Simulation summary

- SrLa in P-6m2, (11-20) surface, 15.4 Å film: optB88-vdW (remark: doubtful: it includes the strain energy of another functional's geometry) E$_{surf}$ 0.85 J/m^2